[r²SCAN+rVV10] bare Ru(0001) slab, surface Ru atom (bonded to 9 Ru, and to O of the adsorbate; 0.1 Å above the adsorbate-free surface's top heavy atom; one of 3 alike) beside intact adsorbed RuO4, areal coverage of 0.99 per square nanometer (remark: partly dissociated, with a bond stretched by over 18%; at best metastable, as a reacted form is lower): shortest Ru–Ru bond length = 2.62 Å, largest bonded Ru–Ru distance = 2.74 Å, substrate–adsorbate bond distance d(Ru–O) = 2.05 Å